orthorhombic GeS in Pnma, O on S's site
functional: r2SCAN+rVV10 with HSE06 band edges
zero-phonon transition energy for hole capture by the q = -2 defect: 1.30 eV
Franck–Condon shift for hole capture at charge -2: 0.57 eV
average phonon energy for hole capture in charge state -2: 15 meV
Huang–Rhys factor S (lower bound, hole capture, q = -2): 37.3
classical activation energy for non-radiative capture of a hole by the defect with charge -2: 0.24 eV
free-to-bound emission peak (radiative hole capture, initial q = -2): 0.74 eV

Cu₂MgSiTe₃S in Cm, vacant Te site (VTe), site 2a: 0.63 0 0.2
functional: r2SCAN+rVV10 with HSE06 band edges
remark: further charges may be stable
zero-phonon line for electron capture in charge state +2: 1.47 eV
reorganisation energy λ for electron capture by a centre of charge +2: 0.54 eV
average phonon energy ⟨ħω⟩ for electron trapping at a defect of charge +2: 13 meV
S (Huang–Rhys, lower bound) for e⁻ capture at q = +2: 40.1
classical NMP barrier (e⁻ capture, initial charge state +2): 0.40 eV
free-to-bound emission peak (radiative electron capture, initial q = +2): 0.93 eV

Cu2HgGeSeS3 in Cm, F on S's site, site 4b at 0.35 0.28 0.22, in the growth that favours it most
functional: r2SCAN with HSE06 band edges
defect formation energy at mid-gap: 0.91 eV

KPt₂S₃ in R3̄m, Cl incorporated on the S sublattice (ClS)
functional: r2SCAN with HSE06 band edges
number of unpaired electrons in the +1 charge state: 0.00
number of unpaired electrons in the 0 charge state: 1
number of unpaired electrons in the -1 charge state: 0.00

TlF3 in Pnma, (010) surface, ending in F over TlF, from the bulk band edges
functional: hybrid DFT (HSE06)
EA: 7.96 eV

La₂Ni₂GeSi(0001) in P6̄m2, half a plane of La termination above NiSi
functional: DFT (r2SCAN)
electron work function: 1.70 eV

bixbyite indium sesquioxide, vacant In site complexed with Zn incorporated on the In sublattice (VIn–ZnIn)
functional: hybrid DFT (HSE06)
remark: the host may rearrange around Zn_In–v_In(+2); the host may rearrange around Zn_In(+1); v_In(+2) can rearrange into a lower defect; the host may rearrange around v_In(+2)
pairing energy (positive if bound) for Fermi level at the host's own trapped hole's level: 0.67 eV

Li₂MgSi in P4̄3m, vacant Si site (VSi), in the growth regime where the defect forms most readily
functional: r2SCAN with HSE06 band edges
remark: further charges may be stable
E_form at the VBM (q = +2): 0.86 eV
E_form at the VBM (q = +1): 1.29 eV
E_form at the VBM (q = 0): 1.77 eV

Cu₂CdGeTe₃S in Cm, F incorporated on the S sublattice (FS)
functional: hybrid DFT (HSE06)
(1+/1−) transition level above the valence band: 0.51 eV
(1+/1−) transition level below the conduction band: 0.25 eV

Ag₂CdSiTe₂Se₂ in C2, H interstitial defect (Hᵢ), in the growth regime where the defect forms most readily
functional: r2SCAN+rVV10 with HSE06 band edges
defect formation energy at mid-gap: 1.58 eV

Ti4Al2CN in P-3m1, (10-10) surface, ending in Al (out of Ti2Al) over 2 Ti (out of Ti2Al) and CN
functional: DFT (r2SCAN)
electron work function: 4.04 eV

ZnSeO4·H2O in C2/c, (010) surface, ending in half a plane of Zn over 2 O
functional: DFT (r2SCAN)
mean of the two principal surface stresses (tension positive): -1.0 N/m